When cubic TiTaMn4 (space group F-43m) is calculated with r2SCAN, the abs(m_spin) on Ti (SOC) is 0.37 μB and the abs(m_spin) on Mn (SOC) is 2.23 μB.

When orthorhombic CoPdPt14 (space group Amm2) is calculated with r2SCAN, the abs(m_spin) on Co (SOC) is 2.37 μB.

When tetragonal CrMn2Pt (space group P4/mmm) is calculated with r2SCAN, the abs(m_spin) on Cr (SOC) is 3.36 μB, the abs(m_spin) on Mn (SOC) is 3.73 μB, the abs(m_spin) on Pt (SOC) is 0.16 μB and the net spin magnetic moment including spin–orbit interaction is 3.99 μB per formula unit.

We ran r2SCAN on tetragonal Ni2PtZn (space group P4/mmm) and found that its abs(m_spin) on Ni (SOC) is 0.67 μB, its abs(m_spin) on Pt (SOC) is 0.16 μB and its net spin magnetic moment including spin–orbit interaction is 1.37 μB per formula unit.

We ran r2SCAN on monoclinic MnPd3Pt4 (space group C2/m) and found that its abs(m_spin) on Mn (SOC) is 4.11 μB.

We ran r2SCAN on Cu2NpRuO8 (space group Cmmm) and found that its abs(m_spin) on Cu (SOC) is 0.67 μB, its abs(m_spin) on Np (SOC) is 0.91 μB and its abs(m_spin) on Ru (SOC) is 0.32 μB.

When monoclinic SrPdIO6 (space group C2) is calculated with r2SCAN, the abs(m_spin) on Pd (SOC) is 0.55 μB.

We ran r2SCAN+U on NaNpO(PO4) (space group C2/c) and found that its abs(m_spin) on Np (SOC) is 2.40 μB and its net spin magnetic moment including spin–orbit interaction is 2.88 μB per formula unit.